{"formula": "Tl2CdSnTe4", "sg": "I-42m", "xc": "r²SCAN, of the electrons alone", "RI": 3.426, "linear birefringence": 0.161}
{"formula": "YSbTe4", "sg": "P4/nmm", "case": "wavelength: 850, thickness: 10", "xc": "r²SCAN, from the optical spectrum", "ħω_p (Drude) [eV]": 7.13}